{"compound": "RuCl4 adsorbed on Ru(0001) precovered with 15.7 Zn per nm²", "system": "1.02 nm² cell", "method": "rev-vdW-DF2", "remark": "this method missed its lab check on clean surfaces; it may split as it lands", "ΔE_ads relative to the clean surface (positive = weaker adsorption) [eV]": 2.37}
{"compound": "SiH2CH3* on acac-precovered NiSi(111) (mixed Ni–Si termination, 1.9 acac ligands/nm²)", "system": "1.54 nm² cell, acac: acetylacetonate", "method": "optB88-vdW//rev-vdW-DF2", "remark": "the same calculation in rev-vdW-DF2 missed its lab check on clean surfaces; the clean surface's cell may differ in width", "ΔE_ads relative to the clean surface (positive = weaker adsorption) [eV]": 0.21}
{"compound": "(CH3)3CNH2 adsorbed on Mo(110) with a precoverage of 1.7 C6H6 nm⁻²", "system": "1.75 nm² surface supercell", "method": "r²SCAN+rVV10//rev-vdW-DF2", "remark": "the same calculation in rev-vdW-DF2 missed its lab check on clean surfaces; the clean surface's cell may differ in width", "ΔE_ads relative to the clean surface (positive = weaker adsorption) [eV]": 0.27}
{"compound": "C2H5 adsorbed on Ir(111) precovered with 2.5 Me-amd per nm²", "system": "1.61 nm² cell, Me-amd: N,N'-dimethylacetamidinate", "method": "rev-vdW-DF2", "remark": "this method missed its lab check on clean surfaces; the clean surface's cell may differ in width", "ΔE_ads relative to the clean surface (positive = weaker adsorption) [eV]": 0.04}
{"compound": "CHOH adsorbed on Rh(211) with a precoverage of 9.4 CO nm⁻²", "system": "1.07 nm² surface supercell", "method": "RPBE//rev-vdW-DF2", "remark": "the same calculation in rev-vdW-DF2 missed its lab check on clean surfaces; an adsorbed state may be short-lived", "ΔE_ads relative to the clean surface (positive = weaker adsorption) [eV]": 0.97}
{"compound": "Co(CO)(NO) adsorbed on Al/Co-terminated CoAl(110) precovered with 11.0 O per nm²", "system": "0.91 nm² cell", "method": "optB88-vdW//rev-vdW-DF2", "remark": "the same calculation in rev-vdW-DF2 missed its lab check on clean surfaces; the surface itself rearranges; a ligand is bound by another atom than usual", "ΔE_ads relative to the clean surface (positive = weaker adsorption) [eV]": 0.74}
{"compound": "TaI5 on Si-terminated TaSi2(10-12) with 7.9 Cl atoms per nm² preadsorbed", "system": "1.53 nm² surface supercell", "method": "RPBE//rev-vdW-DF2", "remark": "the same calculation in rev-vdW-DF2 missed its lab check on clean surfaces; the surface itself rearranges; the layer rearranges into a lower form than its reference; an adsorbed state may be short-lived; may include a further rebuilding of the surface; the clean surface was searched harder than the layer; it binds differently on the clean surface", "ΔE_ads relative to the clean surface (positive = weaker adsorption) [eV]": 1.22}
{"compound": "NbI5/NbSi2(10-12) (Si termination, CH3 precoverage 6.5 nm⁻²)", "system": "1.53 nm² surface supercell", "method": "r²SCAN+rVV10//rev-vdW-DF2", "remark": "the same calculation in rev-vdW-DF2 missed its lab check on clean surfaces; the surface itself rearranges; includes a transfer of charge that depends on the cell, and is probably overstated; an adsorbed state may be short-lived; it may split as it lands; may include a further rebuilding of the surface; it binds differently on the clean surface", "ΔE_ads relative to the clean surface (positive = weaker adsorption) [eV]": 2.23}
{"compound": "SiH3* on Si-terminated tetragonal WSi2(112) with O* preadsorbed at 12.9 nm⁻²", "system": "1.24 nm² surface supercell", "method": "r²SCAN+rVV10//rev-vdW-DF2", "remark": "the same calculation in rev-vdW-DF2 missed its lab check on clean surfaces; the surface itself rearranges; an adsorbed state may be short-lived; may include a further rebuilding of the surface", "ΔE_ads relative to the clean surface (positive = weaker adsorption) [eV]": 0.72}
{"compound": "NiCp(NO) adsorbed on Al/Ni-terminated NiAl(110) precovered with 22.4 Ni per nm²", "system": "0.94 nm² surface supercell", "method": "optB88-vdW//rev-vdW-DF2", "remark": "the same calculation in rev-vdW-DF2 missed its lab check on clean surfaces; the surface itself rearranges; the layer rearranges into a higher form than its reference, and a lower one may exist; an adsorbed state may be short-lived; it binds differently on the clean surface", "ΔE_ads relative to the clean surface (positive = weaker adsorption) [eV]": -1.51}
{"compound": "Ti(CH3)Cl3 adsorbed on the Si-terminated C54-TiSi2(111) surface precovered with 8.8 Si atoms/nm²", "system": "1.36 nm² surface supercell", "method": "r²SCAN+rVV10//rev-vdW-DF2", "remark": "the same calculation in rev-vdW-DF2 missed its lab check on clean surfaces; an adsorbed state may be short-lived", "ΔE_ads relative to the clean surface (positive = weaker adsorption) [eV]": 0.59}
{"compound": "atomic H adsorbed on Co/Si-terminated CoSi(100) precovered with 1.3 iPr-amd per nm²", "system": "1.56 nm² cell, iPr-amd: N,N'-diisopropylacetamidinate", "method": "RPBE//rev-vdW-DF2", "remark": "the same calculation in rev-vdW-DF2 missed its lab check on clean surfaces; the clean surface's cell may differ in width", "ΔE_ads relative to the clean surface (positive = weaker adsorption) [eV]": 0.04}
{"compound": "SiHI2 on Si-terminated CoSi2(111) with 9.0 Cl atoms per nm² preadsorbed", "system": "1.12 nm² surface supercell", "method": "rev-vdW-DF2", "remark": "this method missed its lab check on clean surfaces; an adsorbed state may be short-lived; may include a further rebuilding of the surface", "ΔE_ads relative to the clean surface (positive = weaker adsorption) [eV]": 2.29}
{"compound": "CH3 adsorbed on Al-terminated θ-CuAl2(001) precovered with 1.1 iPr-amd per nm²", "system": "1.83 nm² cell, iPr-amd: N,N'-diisopropylacetamidinate", "method": "optB88-vdW//rev-vdW-DF2", "remark": "the same calculation in rev-vdW-DF2 missed its lab check on clean surfaces; the clean surface's cell may differ in width", "ΔE_ads relative to the clean surface (positive = weaker adsorption) [eV]": -0.08}